formula, space group, theory, formation energy [eV/atom], observed
OsFeSi2, Fm-3m, DFT-r2SCAN, -0.26, -
InSn7, P-43m, DFT-r2SCAN, 0.03, -
lithium tetrafluoroberyllate (Li2BeF4), P-1, r2SCAN+rVV10, -3.33, "Li2BeF4 (hexagonal, R-3): formation enthalpy -2272.7 kJ/mol (298 K)"
GaCaAsF, R-3m, DFT-r2SCAN, -2.05, -
Pt2MgSc, Fm-3m, DFT-PBEsol, -1.03, -
PdPtSeBr2, Imm2, r2SCAN+rVV10, -0.36, -
Ga2ZnCa2, Cmcm, r2SCAN+rVV10, -0.48, -
Ga2In2Ba, I4/mmm, DFT-r2SCAN, -0.51, -
Ga3Mo2Ti3H, P6_3/mcm, DFT-r2SCAN, -0.41, -
CrRbCl3, C2/m, r2SCAN+rVV10, -1.83, -
AgEuCl4, I4_1/a, r2SCAN+rVV10, -1.82, -
TaHg3F6, P-31m, rev-vdW-DF2, -2.28, -
ZrTc, Pm-3m, DFT-r2SCAN, -0.40, -
sodium tetrachloropalladate(II) (Na2PdCl4), Cmmm, r2SCAN+rVV10, -1.42, -
Li2CdSnTe4, I-42m, DFT-HSE06, -0.68, -
ZnCu2Pd, P4/mmm, DFT-r2SCAN, -0.27, -